Computed values

r²SCAN predicts that SrRhZn (space group P4/nmm, #129) has a nearest neighbours (Rh–Zn) of 2.53 Å and a nearest neighbours (Sr–Rh) of 3.08 Å. r²SCAN+rVV10 gives LiTlCdBr4 (space group P21/m, #11) a band centre from the valence band top (filled shells, Br 4p) of -1.40 eV.